With DFT (PBEsol), we obtain for ThRuSi3 (space group I4mm, tetragonal) a density of states within about 0.2 eV of the Fermi level of 0.384 states/eV per atom.